Q: What does HSE06 + a hydrogenic model with r²SCAN's band mass give for substitutional C on the Ga site (CGa) in alpha-Ga₂O₃ (remark: the host's gap may be too narrow; this method missed its lab check)?
A: The (0/+1) defect level above the top of the valence band is 4.62 eV and the (0/+1) defect level below the bottom of the conduction band is 0.02 eV.